We ran GGA-PBEsol on WRu<sub>3</sub> (No. 194) (using the TaRu<sub>3</sub> cell parameters) (remark: without LO-TO splitting) and found that its highest-frequency Γ mode without LO–TO splitting is 226 cm⁻¹.

We ran r²SCAN on KLiAgVTe4 (I-4) and found that its atomic volume is 33.0 Å^3/atom.